First-principles data

[r2SCAN meta-GGA] (11-20)-oriented ordered AlP0.5Sb0.5 surface in R3m, 12.4 Å film: surface energy γ = 0.63 J m-2
[RPBE+D3] (010)-oriented Sb2SeTe2 surface in Cm, 4.2 Å film (remark: doubtful: it includes the strain energy of another functional's geometry): surface energy γ = 0.35 J m-2
[HSE06@PBE] ZrO2 in P42/nmc, (100) surface, 3.6 Å film: electron affinity χ = 1.88 eV; vs measured: ZrO2 (phase not stated): electron affinity 2.07 eV
[rev-vdW-DF2] Si3H in P-3m1, freestanding sheet, 2 layers: separation of the outermost nuclei along the surface normal = 21.50 Å, average layer-to-layer distance = 11.39 Å
[r2SCAN meta-GGA] ordered Sn0.125Ge0.75Si0.125 in P3m1, neutral Sn-site vacancy, 32-atom cell, from the pure elements: defect formation enthalpy ΔHf = 2.12 eV
[DFT (PBE)] PdKCsBr4 in Pmmm, neutral K-site vacancy, 28-atom cell: calculated largest energy gap near the Fermi level = 1.309 eV, calculated HOMO-LUMO gap = 0.000 eV
[DFT (PBEsol)] (010)-oriented ordered Hf0.5Ti0.5Si surface in Pmc2_1, 10.2 Å film: ⟨dNN⟩ = 2.496 Å, film thickness measured between the outermost atomic centers = 9.259 Å, separation of the closest pair of atoms = 2.372 Å
[DFT-LDA] ordered Hf0.5Ti0.5SSe in P2/m, neutral Ti-site vacancy, 24-atom cell, from the pure elements (remark: doubtful: it includes the strain energy of another functional's geometry): defect formation enthalpy ΔHf = 6.62 eV